Simulation summary

MgAu2SiSeTe3 (space group P1, triclinic)
functional: PET-MAD-S 1.6 (machine-learned potential)
formation energy from the elements: -0.29 eV atom⁻¹

AlYCO (space group P63mc, hexagonal)
functional: RPA@r2SCAN
formation energy from the elements: -1.91 eV atom⁻¹

C3F5AuClN (space group P21/m, monoclinic)
functional: MS-B86bl
remark: doubtful: it includes the strain energy of another functional's geometry
formation energy from the elements: -0.78 eV atom⁻¹

Zr5Sc (space group Cm, monoclinic)
functional: r2SCAN-L
remark: doubtful: it includes the strain energy of another functional's geometry
formation energy from the elements: -0.02 eV atom⁻¹

Zn4Ru2Sc3 (space group C2/m, monoclinic)
functional: PET-OMat-S (machine-learned potential)
formation energy from the elements: -0.33 eV atom⁻¹

Al3Co2Fe7 (space group Cm, monoclinic)
functional: r²SCAN
remark: doubtful: it includes the strain energy of another functional's geometry
formation energy from the elements: -0.18 eV atom⁻¹

Li2HSbS4 (space group P1, triclinic)
functional: r2SCAN+D3(BJ)
remark: doubtful: it includes the strain energy of another functional's geometry
formation energy from the elements: -0.73 eV atom⁻¹

beta-Ni4Mo
functional: r²SCAN
formation energy from the elements: -0.04 eV atom⁻¹

CdPd5Zn2 (space group P42/mmc)
functional: DFT-LDA
remark: doubtful: it includes the strain energy of another functional's geometry
formation energy from the elements: -0.41 eV atom⁻¹

Ga5N2P2Sb (space group I-4m2, tetragonal)
functional: PET-OMat-S (machine-learned potential)
formation energy from the elements: -0.12 eV atom⁻¹

BiInAu2Pd (space group P3m1, trigonal)
functional: DFT-LDA
remark: doubtful: it includes the strain energy of another functional's geometry
formation energy from the elements: 0.03 eV atom⁻¹

PtCd8 (space group I4/mmm)
functional: HSE
formation energy from the elements: -0.10 eV atom⁻¹

Cd7S2Se2Te3 (space group R-3m, rhombohedral)
functional: mBEEF
remark: doubtful: it includes the strain energy of another functional's geometry
formation energy from the elements: -0.40 eV atom⁻¹

ScAuGa (space group Imm2)
functional: PET-OMAD-S (machine-learned potential)
formation energy from the elements: -0.79 eV atom⁻¹

GaCa2Se4 (space group P21/c, monoclinic)
functional: r²SCAN
formation energy from the elements: -1.51 eV atom⁻¹

ZnMg2Se2Te (space group I-4m2, tetragonal)
functional: MS-B86bl
remark: doubtful: it includes the strain energy of another functional's geometry
formation energy from the elements: -0.91 eV atom⁻¹

Zr2Ti2Fe2As3 (space group Ima2)
functional: SevenNet-l3i5 (machine-learned potential)
formation energy from the elements: -0.76 eV atom⁻¹

LaAl5Sr4 (space group P4/mmm, tetragonal)
functional: HSE
formation energy from the elements: -0.15 eV atom⁻¹

Cs2PbBr4 (space group C2/m)
functional: r²SCAN
formation energy from the elements: -1.75 eV atom⁻¹

AuLiKFrTe2 (space group P3m1, trigonal)
functional: r²SCAN
formation energy from the elements: -0.98 eV atom⁻¹

Rh3PtAl4 (space group R-3m)
functional: RPA@r2SCAN
formation energy from the elements: -1.04 eV atom⁻¹

InNi2PdSb (space group P3m1, trigonal)
functional: GGA-PBEsol
formation energy from the elements: -0.27 eV atom⁻¹

HgAu2GeS4 (space group I-42m, tetragonal)
functional: optPBE-vdW
formation energy from the elements: -0.13 eV atom⁻¹

AlPt6Y2 (space group C2/m, monoclinic)
functional: MACE-MPA-0 (machine-learned potential)
formation energy from the elements: -1.08 eV atom⁻¹